First-principles data

When the decomposition of surface-bound CH<sub>3</sub>CHCHC to surface-bound CH<sub>2</sub>CHCHC and hydrogen adatom on Ru(0001) is calculated with harmonic transition-state theory on RPBE//rev-vdW-DF2, the log10 k<sub>f</sub>(200 °C) in s⁻¹ is 8.3, the log10 k<sub>f</sub>(300 °C) in s⁻¹ is 9.0, the log10 k<sub>f</sub>(400 °C) in s⁻¹ is 9.5 and the log10 of the reverse rate constant in s⁻¹ at 300 °C, per site at unit coverages is 6.3.
When the bond-breaking step CH<sub>3</sub>CH<sub>2</sub>OH* → CH<sub>2</sub>CH<sub>2</sub>OH* + H* on fluorine-precovered molybdenum (110), 10.7 F nm⁻² (1.12 nm² surface supercell) is calculated with harmonic transition-state theory on RPBE//rev-vdW-DF2 (remark: the layer has a lower arrangement that the search missed; the layer rearranges into a higher form than its reference, and a lower one may exist), the log10 k<sub>f</sub>(200 °C) in s⁻¹ is -0.5, the log10 k<sub>f</sub>(300 °C) in s⁻¹ is 1.7, the log10 k<sub>f</sub>(400 °C) in s⁻¹ is 3.2 and the log10 of the reverse rate constant in s⁻¹ at 300 °C, per site at unit coverages is 3.5.
We ran harmonic transition-state theory on RPBE//rev-vdW-DF2 on Al(CH<sub>3</sub>)<sub>3</sub>(ads) → Al(CH<sub>3</sub>)<sub>2</sub>(ads) + CH<sub>3</sub>(ads) on Rh(111) and found that its log10 k<sub>f</sub>(200 °C) in s⁻¹ is 12.1, its log10 k<sub>f</sub>(300 °C) in s⁻¹ is 12.1, its log10 k<sub>f</sub>(400 °C) in s⁻¹ is 12.1, its log10 of the reverse rate constant in s⁻¹ at 300 °C, per site at unit coverages is 10.2 and its log10 of the reaction probability per gas-surface collision at 300 °C is 0.0.
When the reaction Ir(acac)3* + O* → Ir(CH3C(O)CC(CH3)O)(acac)2* + OH* on Ir(111) precovered with 5.0 O per nm² (1.61 nm² cell, acac: acetylacetonate) is calculated with harmonic transition-state theory on r2SCAN+rVV10//rev-vdW-DF2 (remark: the same calculation in rev-vdW-DF2 missed its lab check on clean surfaces' barriers; the barrier may be too high, as the path starts above the reactants' lowest state; may be too fast, as any rise to the separated fragments isn't counted), the base-10 logarithm of the per-site forward rate constant in s⁻¹ at 200 °C and unit coverages is 1.2, the base-10 logarithm of the per-site forward rate constant in s⁻¹ at 300 °C and unit coverages is 3.4 and the base-10 logarithm of the per-site forward rate constant in s⁻¹ at 400 °C and unit coverages is 5.0.